Computed values

LAK on r2SCAN geometries run on low-density amorphous structure of InGaZnO4 at 4.75 grams per cubic centimetre, O atom (bonded to 1 In, 1 Ga and 1 Zn; 2.70 Å from the defect) at an O vacancy holding one H (charge +1; as H on metal; the missing O was bonded to 1 In and 2 Ga; nearest metals In at 2.0 Å, Ga at 2.7 Å, Ga at 2.9 Å, Zn at 3.2 Å and Zn at 3.3 Å) (remark: such values missed their lab check; a learned potential made the glass; includes a lasting rearrangement of the glass) finished: ¹⁷O quadrupolar coupling constant C_Q = 5.05 MHz
rev-vdW-DF2 run on O2 adsorbed on Ni/Si-terminated NiSi(010) (axes b < a < c) (remark: this method missed its lab check on binding energies; some starts fell apart, so it may be short-lived) finished: harmonic Gibbs free energy of adsorption at 10 Pa and 200 °C = -2.08 eV, harmonic Gibbs free energy of adsorption at 10 Pa and 300 °C = -1.83 eV, harmonic Gibbs free energy of adsorption at 10 Pa and 400 °C = -1.59 eV
ωB97M-V//ωB97X-D3(BJ) run on gaseous MoCp(NH2), name: amido(cyclopentadienyl)molybdenum finished: E(cation//cation) − E(cation//neutral) = -0.25 eV, ΔE for anion relaxation from the neutral equilibrium structure = -0.05 eV
PBEsol on HSE06 geometries run on HfO2/SiO2 on Si(001) (model 2), model's only O atom bonded to two Si in the amorphous HfO2 in a stack (remark: atoms' shifts narrowly missed their lab check; one small model of the interface; includes this model's interface dipole) finished: initial-state O 1s binding-energy shift (relative to the mean line inside the amorphous SiO2 on the channel's upper face) = -0.35 eV
DFT-r2SCAN run on Al3Sc [Pm-3m], free-standing 0.43 nm thick (110) film, 3 atomic layers, both faces Al-terminated, 300 K, current along [001], by projection on atomic spheres (remark: magnetic here, unlike the bulk, perhaps spuriously; functionals differ widely on its moments) finished: relative contribution of atomic layer 1 from the top (aluminum) to the ballistic conductance = 17.4 %, relative contribution of atomic layer 2 from the top (aluminum and scandium) to the ballistic conductance = 65.1 %
ωB97M-V//ωB97X-D3(BJ) run on gas-phase dissociative electron attachment e⁻ + TeMe(vinyl) → Te(vinyl)⁻ + CH3 (remark: not checked against measurements) finished: thermodynamic threshold energy at 0 K = 0.31 eV
DFT-r2SCAN run on non-crystalline In-Ga oxide of metal composition In:Ga = 1:1, O atom (bonded to 4 In; 3.56 Å from the defect) at an O vacancy (charge +2; the missing O was bonded to 2 In and 1 Ga; nearest metals In at 2.1 Å, In at 2.4 Å, Ga at 2.6 Å, Ga at 3.6 Å and In at 3.7 Å) (remark: not checked against measurements; a learned potential made the glass; includes a lasting rearrangement of the glass; without the cell's charged background, about 0.2 eV higher per unit of positive charge; with the core hole its sign may differ) finished: O 1s BE shift (initial state only) vs. mean O BE of the defect-free film = -0.40 eV, initial-state O 1s core-level shift (CLS) from the same atom's binding energy in the pristine structure = -0.01 eV
HSE06 on r2SCAN geometries run on amorphous In-Ga-Zn oxide (In:Ga:Zn = 4:1:1), O atom (neighbours Zn at 1.95 Å (which has 4 O), Zn at 1.99 Å (5 O), Zn at 2.13 Å (4 O), In at 2.14 Å (3 O); 3.32 Å from the defect) at an O vacancy holding one H (charge 0; as H on metal; the missing O was bonded to 1 In and 2 Ga; nearest metals In at 1.9 Å, Zn at 2.0 Å, In at 2.4 Å, In at 2.5 Å and Ga at 3.4 Å) (remark: not checked against measurements; a learned potential made the glass; the structure isn't a minimum in HSE06; this form is never the stable one in HSE06) finished: ¹⁷O isotropic hfcc = -31.9 MHz, principal value of A(¹⁷O) with the smallest magnitude = -20.6 MHz, principal ¹⁷O HFCC (middle in magnitude) = -20.9 MHz, largest-magnitude principal value of the ¹⁷O hyperfine tensor = -54.2 MHz
DFT-HSE06 run on diamond-cubic Ge [Fd-3m], vacancy of Ge, at the measured lattice, charge -2, spin 1, about C3v symmetry, nucleus: Ge with 3 Ge at 2.49 to 2.51 Å, with the most spin, mean of 3 alike (remark: the ground state is unsure; probably depends on the cell's size; sensitive to the k-mesh; the isotropic part lacks core polarization) finished: ⁷³Ge Fermi contact hyperfine interaction = -96.3 MHz, uniaxial part (A∥ − A_iso)/2 of the Ge-73 hyperfine tensor = -4.90 MHz
r2SCAN+rVV10 run on zinc- and silicon-codoped wurtzite AlN, with 12.5% and 12.5% of cation sites occupied, respectively, unstressed, disorder represented by a single Al36Zn6Si6N48 quasirandom cell finished: ε_⊥^S (static, E ⊥ c) = 8.38, static dielectric constant parallel to c at constant strain, ε_∥^S = 9.66
DFT-r2SCAN run on non-crystalline In-Ga oxide of metal composition In:Ga = 2:1, O atom (bonded to 2 In and 2 Ga; 2.64 Å from the defect) at an O vacancy (charge +2; the missing O was bonded to 3 In and 1 Ga; nearest metals Ga at 2.1 Å, In at 2.2 Å, In at 2.6 Å, In at 2.6 Å and Ga at 3.3 Å) (remark: not checked against measurements; a learned potential made the glass; without the cell's charged background, about 0.2 eV higher per unit of positive charge; with the core hole its sign may differ) finished: O 1s BE shift (initial state only) vs. mean O BE of the defect-free film = 0.38 eV, initial-state O 1s core-level shift (CLS) from the same atom's binding energy in the pristine structure = 0.27 eV
optB88-vdW//r2SCAN+rVV10 run on amorphous Al2O3 with 7.2 OH per 100 Å² of surface, inhibitor layer of isopropanol (bound by iPrOH + OH* → C3H7O* + H2O), lateral cell area: 1.11 nm² (remark: r2SCAN+rVV10 missed its lab check on layers' densities and losses; one patch of a glass that a learned potential made; the slab has a lower form) finished: differential reaction energy per molecule between coverages of 0 and 0.9 nm⁻² = -0.39 eV, differential reaction energy per molecule between coverages of 0.9 and 1.8 nm⁻² = -0.30 eV, differential reaction energy per molecule between coverages of 1.8 and 2.7 nm⁻² = -0.36 eV, differential reaction energy per molecule between coverages of 2.7 and 3.6 nm⁻² = -0.27 eV, differential reaction energy per molecule between coverages of 3.6 and 4.5 nm⁻² = 0.37 eV
ωB97X-D3(BJ) run on formation of Ta((CH3)3CNH)(N(CH3)2)3(NH2) from Ta((CH3)3CN)(N(CH3)2)3 and NH3 in the gas phase finished: product H-N distance for the bond that was broken = 2.48 Å, Mayer bond index for the cleaved H-N bond in the product = 0.00, new Ta–N bond length in the product = 2.02 Å, Ta-N Mayer BO (bond formed, product) = 1.21, new H–N bond length in the product = 1.01 Å, H-N Mayer BO (bond formed, product) = 0.94
DFT-PBEsol run on Cu [Fm-3m, cubic], B step edge (close-packed, triangular microfacet) on the (111) face, vicinal model: unreconstructed (331), single-height steps, terrace width = 5.1 Å (remark: such dipoles came out smaller than the few measured ones) finished: step-induced dipole moment μ per edge repeat (μ > 0 lowers the work function) = 0.139 D
HSE06 ΔSCF run on SiO2 on the polar faces of 4H-SiC (model 4), C atom (bonded to 1 N at 1.52 Å and 3 Si at 1.96 to 1.99 Å; bonded to the added N; 1.3 Å into the 4H-SiC from the interface at the Si face (0001) of 4H-SiC) at a C dangling bond (backed by three C, a C on a Si site of the top layer) with N in place of the C (charge +1; spin moment 1 μB; 1.1 Å into the 4H-SiC from the interface at the Si face (0001) of 4H-SiC) in a stack (remark: atoms' shifts narrowly missed their lab check; one small model of the interface; the mean of any spin-split line) finished: C 1s binding energy minus its average over interior sites of the 4H-SiC without the defect = 2.35 eV
r2SCAN+rVV10 run on clean stepped Si(001)-2×1 with rebonded SB steps, reaction SiHCl3(g) → SiCl3* + H* (dissociative adsorption) at two neighbouring rebonded atoms at a step's foot (bare Si and bare Si), 4.73 nm² slab cell (remark: not checked against measurements; the steps were kept buckled, though a level form with spins is lower in some methods) finished: binding energy before reaction (negative if bound) = -0.47 eV
r2SCAN+rVV10 run on α-cristobalite SiO2(101) with 4.9 Q³ silanols/nm², C atom (in C9H17HfN2O3; bonded to H and 2 C; C-C 1.34 to 1.48 Å) of the adsorbed product of the step O-Hf(C5H5)(NMe2)2* + O3 → O-Hf(NMe2)2(C5H5O3)* (earlier: HfCp(NMe2)3 binds at O-H and loses NMe2 as HNMe2), adsorbed at a surface density of 0.61 × 10¹⁴ per cm² (remark: the product may have lower forms) finished: r(C-H) = 1.09 Å, vertical position with respect to the top non-H surface atom prior to adsorption = 2.8 Å
r2SCAN + SOC + Boltzmann transport with a constant relaxation time run on D88 Zr5Si3, at the r2SCAN equilibrium geometry (remark: the same calculation in r2SCAN missed its lab check on Hall coefficients for a constant mean free path; a component's sign depends on the scattering that is assumed) finished: normal Hall coefficient at 295 K (low field along a, negative for n-type conduction) = 0.288 ×10⁻¹⁰ m³/C, low-field ordinary Hall coeff. (295 K, B ∥ c, n-type negative) = 11.0 ×10⁻¹⁰ m³/C, orientation-averaged normal Hall coefficient at 295 K (low field, negative for n-type conduction) = 3.85 ×10⁻¹⁰ m³/C
DFT-HSE06 run on Si dangling bond (backed by two N and one O) with added OH near the interface of Si4O5N2 on Si(001), 4.1 Å deep in a-Si4O5N2, measured from interface 1 (remark: one site in one model; the site was built around H, so may be tight; a lower structure may be missing; not checked against measurements) finished: E_bind (>0 = bound) relative to free OH•, charge 0 before and after = 4.10 eV, binding energy (positive if bound) relative to a free OH radical (Fermi level at the VBM of Si) = 4.10 eV, binding energy (positive if bound) relative to a free OH radical (Fermi level at mid-gap of Si) = 4.10 eV, binding energy (positive if bound) relative to a free OH radical (Fermi level at the CBM of Si) = 4.10 eV
DFT-r2SCAN run on non-crystalline Ga-Zn oxide of metal composition Ga:Zn = 1:5, Zn atom (neighbours O at 1.90, 1.99 and 2.06 Å; nearest metal Zn at 2.73 Å; 1.7 Å from the defect) with the most spin in its sphere at an O vacancy (charge +1; the missing O was bonded to 1 Ga and 2 Zn; nearest metals Zn at 1.7 Å, Zn at 1.8 Å, Ga at 2.5 Å, Zn at 2.7 Å and Zn at 2.8 Å) (remark: a learned potential made the glass; this form is never the stable one in HSE06) finished: s contribution to the local spin moment in the PAW sphere = 0.071 electrons, l = 1 projected spin population in the atom's PAW augmentation sphere = 0.066 electrons, spin-up minus spin-down d occupation in the atom's PAW sphere = 0.003 electrons
DFT-r2SCAN run on amorphous mixed oxide of indium, gallium and zinc in the atomic proportions 1:2:1, O atom (bonded to 2 Ga and 1 Zn at 1.83 to 2.28 Å), pristine, quenched model 2 (remark: such values missed their lab check; a learned potential made the glass; the sign means little, as η is near 1) finished: ¹⁷O quadrupolar coupling constant C_Q = -4.08 MHz, asymmetry η_Q of the quadrupole coupling tensor = 1
transition-state theory on ωB97M-V//r2SCAN+rVV10 run on amorphous HfO2 with 6.7 OH per nm², reaction C4H9S* + H2O → BuSH + OH* at a full inhibitor layer of butanethiol (bound by BuSH + OH* → C4H9S* + H2O; 3.3 per nm²), 1.19 nm² cell, gas at 10 Pa (remark: r2SCAN+rVV10 missed its lab check on layers' densities and losses; an upper limit; from a constrained structure, not a true saddle; one patch of a glass that a learned potential made; with estimated vibrations) finished: log10 of the site-normalised net rate (s⁻¹) at 150 °C, parallel reactions not considered = -1.2, log10 of the site-normalised net rate (s⁻¹) at 250 °C, parallel reactions not considered = -0.3, log10 of the site-normalised net rate (s⁻¹) at 350 °C, parallel reactions not considered = 0.3, log10 of the site-normalised net rate (s⁻¹) at 450 °C, parallel reactions not considered = 0.7
DFT-r2SCAN run on Al at the symmetric Σ5 (310)[001] tilt GB in Mo (bcc), segregant areal density 1.27 nm^-2 (remark: this method missed its lab check) finished: most negative segregation energy among the sites, from the most stable site in bulk Mo (negative = attractive) = -0.14 eV
DFT-r2SCAN run on gadolinium-doped wurtzite AlN (33.3% of cation sites), (0001) film, -1% biaxial strain, one Al32Gd16N48 SQS (remark: the same calculation in r2SCAN+rVV10 missed its lab check) finished: ion-clamped dielectric constant perpendicular to c = 5.41, ε∞ (E ∥ c) = 5.45